Computed values

* S on Si's site near the interface of pseudomorphic Si0.75Ge0.25 on Si(001), 3.3 Å into the Si0.75Ge0.25 from interface 1: TASK (remark: one site in one model; the same calculation in HSE06 missed its lab check) trap energy ET − EV for the +2/+1 transition, with respect to the Si0.75Ge0.25 valence band 0.03 eV, trap energy ET − EV for the +1/0 transition, with respect to the Si0.75Ge0.25 valence band 0.62 eV